Calculated properties

Task: estimate the DFT (r2SCAN) result for an In atom (bonded to 6 O; 3.95 Å from the defect) at an O vacancy (charge 0; the missing O was bonded to 1 In, 1 Ga and 2 Zn; nearest metals In at 1.7 Å, Ga at 1.7 Å, Zn at 2.4 Å, Zn at 2.8 Å and In at 3.6 Å) in amorphous form of InGaZnO₄ (remark: not checked against measurements; a learned potential made the glass; with the core hole its sign may differ).
Answer: initial-state In 1s core-level binding energy shift relative to the In average in the defect-free film -0.13 eV and initial-state indium 1s core-electron binding energy minus that of the same atom without the defect 0.06 eV

Q: What does a mean-field microkinetic model on optB88-vdW//rev-vdW-DF2 (worse than guessing on published processes) give for thermal ALD of Cu on Cu(111) from Cu(dmap)2, then Si2H6 (doses: 10 Pa for 2 s then 100 Pa for 10 s, with 5 s purges, dmap: 1-dimethylamino-2-propoxide) (remark: this model missed its lab check; depends on steps whose barriers are unknown; the precursor already loosens a ligand as it lands; the model has no sink for the precursor's carbon, so any that stays limits growth; unlimited, CVD-like growth from an endless supply of gas, with solid Si favoured)?
A: The net Cu atom uptake per ALD cycle at 100 °C is 88 atoms/nm².

Task: estimate the PBEsol + defect scattering theory result for C_{Pt} in PtAl₂ (Fm3̄m, no. 225) (remark: not checked against measurements).
Answer: dρ_0/dc (c → 0) 12.9 μΩ cm per at.%

Q: What does rev-vdW-DF2//r²SCAN+rVV10 give for (cyclopentadienyl)tris(dimethylamido)hafnium adsorbed on a full inhibitor layer of butanethiol (bound by BuSH → C4H9S* + ½ H2; 5.7 per nm²) on bare Ru(0001) (1.57 nm² cell) (remark: not checked against measurements)?
A: The energy of molecular adsorption, with negative values meaning bound is -0.59 eV.

Task: estimate the hybrid DFT (HSE06) result for N on B's site in BN (F-43m) (in its lowest form at each charge) (remark: not checked against measurements).
Answer: (+/0) level relative to the valence band maximum 2.82 eV, pressure dependence of the (+1/0) level above EV, d(ET − EV)/dP 3 meV/GPa and ∂(E_CBM − ε(+1/0))/∂P 1 meV/GPa

Q: What does transition-state theory on optB88-vdW//r²SCAN+rVV10 give for the reaction Ti(NMe2)4 → C8H23N4Ti* + H* (by C-H scission; Ti(NMe2)4 = tetrakis(dimethylamido)titanium) on bare (110) face of tungsten (1.13 nm² slab cell, gas phase at 10 Pa) (remark: r2SCAN+rVV10 missed its lab check on sticking probabilities)?
A: The Arrhenius Ea of the reaction from the adsorbed state at 250 °C is 0.30 eV, the log10 of the surface reaction rate constant relative to the adsorbed state, k in s⁻¹, T = 250 °C is 10.2, the log10 kr (reverse reaction, kr in s⁻¹) at 250 °C is 2.0 and the log10 of the reactive sticking coefficient at 250 °C is 0.0.

Q: What does hybrid DFT (HSE06) give for the Hᵢ–Mg_{Si} complex in 4H-SiC (4H polytype, charge 0, spin 1/2, on the quasi-cubic site of Si, about C1 symmetry, nucleus: Si with 4 C at 1.85 to 1.89 Å, 1.85 Å from the atom with the most spin, the higher in isotropic coupling's size of 2 such)?
A: The site spin magnetisation (Voronoi-cell integration) is 0.004 electrons, the integrated s spin density inside the atomic PAW sphere is -0.003 electrons, the l = 1 component of the spin population in the atom's PAW sphere is -0.004 electrons and the integrated d spin density inside the atomic PAW sphere is 0.010 electrons.

Q: What does scalar-relativistic MP2 give for the Y + Mo system (two neutral atoms in free space) (vs. Ecm, classical scattering on the repulsive part of V(r), lowest state found) (remark: not checked against measurements; less sure, as one determinant describes the pair poorly; far from CCSD(T), as second order isn't enough)?
A: The momentum-transfer cross section at 100 eV is 4.62 Å², the momentum-transfer cross section at 300 eV is 3.04 Å², the momentum-transfer cross section at 1000 eV is 1.69 Å² and the momentum-transfer cross section at 3000 eV is 0.879 Å².

Q: What does CCSD(T)//PBE0-D3(BJ) give for the gas-phase reaction BiH2(tBu) → BiH + isobutane (remark: not checked against measurements; the products need a change of spin)?
A: The enthalpy of activation at 298 K (one step) is 143.3 kJ mol⁻¹.

Task: estimate the HSE06 on r²SCAN+rVV10 geometries result for wurtzite AlN with a nitrogen vacancy at a 180° domain wall on the (213̄0) plane (an IDB* broken by a kink at every 2.5 cells, which steps forward by shifting these kinks along, carrying one defect of charge +3 on every 82 Å² of wall) (remark: not checked against measurements; uncorrected for its images' field, which can attract the wall).
Answer: energy barrier for the DW to step through the point defect, easy direction of motion 0.568 eV, Ea for the wall step through the defect, harder direction 0.577 eV, maximum cumulative energy rise as the domain wall passes the defect, easier direction 1.598 eV and ΔE_barrier for the DW to pass the defect, overall, harder direction 2.060 eV

Q: What does DFT (PBEsol) give for Cu on Ag's site in Ag (Fm-3m) (remark: this method missed its lab check)?
A: The ΔEf at a hydrostatic volume change ΔV/V0 = -1.5% is -55 meV, the ΔEf at a hydrostatic volume change ΔV/V0 = +1.5% is 52 meV, the formation energy shift under -2% in-plane biaxial strain on (111) is -93 meV, the formation energy shift under +2% in-plane biaxial strain on (111) is 68 meV, the ΔE^f (σ ∥ [100], ε = -1%) is -6 meV and the ΔE^f (σ ∥ [100], ε = +1%) is 5 meV.

Q: What does rev-vdW-DF2 give for substitutional Ta at a site 4.3 Å below the Rh(111) surface (remark: this method missed its lab check on pure metals)?
A: The E_f(Ta_Rh) with respect to solid Ta and Rh is -2.08 eV.

Task: estimate the DFT (r2SCAN) result for an O atom (bonded to 2 In and 1 Ga; 3.69 Å from the defect) at interstitial H (charge -1; as a hydroxyl; nearest metals Ga at 2.4 Å, Zn at 2.6 Å, Zn at 2.6 Å, In at 2.8 Å and Ga at 2.9 Å) in amorphous In-Ga-Zn oxide (In:Ga:Zn = 2:2:1) (remark: not checked against measurements; a learned potential made the glass; it may ionize in a larger cell; metals trap two of the electrons, and in HSE06 such forms are almost never as stable as charge +1; without the cell's charged background, about 0.2 eV higher per unit of positive charge; with the core hole its sign may differ).
Answer: initial-state O 1s core-level binding energy shift relative to the O average in the defect-free film -0.86 eV and initial-state oxygen 1s core-electron binding energy minus that of the same atom without the defect -0.02 eV

Task: estimate the r²SCAN ΔSCF on r²SCAN+rVV10 geometries result for a Cl atom (in ClOS; bonded to S) of reacted SOCl2 (split into ClOS (on Si) and Cl (on Si)) on Si(100)-(2×1), with one H on each dimer atom (coverage 0.85 per nm²) (remark: its lab check passed, but had no case like this; other products may be lower; less sure, as electrons probably drifted into a level that the hole pulls down).
Answer: Cl 2p3/2 core-level binding energy (CLBE, from the surface's pre-adsorption vacuum level, aligned to one measured peak) 204.45 eV

Q: What does B3LYP-D4/C-PCM with no outer waters give for aqueous [MoO2(C2H4NO2)(OH)(H2O)] (distorted octahedral, singlet, ligand bound by 1 amine N and 1 carboxyl O; ligand, in any protonation state: glycinate)?
A: The Mo–O_carboxyl bond distance is 2.042 Å, the r(Mo–N_amine) is 2.339 Å, the shortest bond length from Mo to oxo is 1.697 Å, the longest bond length from Mo to oxo is 1.711 Å, the molybdenum–hydroxide bond length is 1.901 Å and the Mo–O(H2O) bond length is 2.417 Å.

Task: estimate the ωB97M-V//ωB97X-D3(BJ) result for the gas-phase dissociation Co(allyl)(CO) → Co(CO) + allyl (remark: not checked against measurements; spin-contaminated).
Answer: bond dissociation energy (BDE) at 0 K 2.65 eV